{"formula": "Cr2GaB", "sg": "P6_3/mmc", "xc": "HSE", "N(E) within ~0.2 eV of EF [states/eV per atom]": 0.307, "Hill shear modulus [GPa]": 121.9, "Young's modulus E in the Hill approximation [GPa]": 304.4, "elastic modulus C11 [GPa]": 318.7, "elastic modulus C12 [GPa]": 134.2, "elastic modulus C13 [GPa]": 148.3}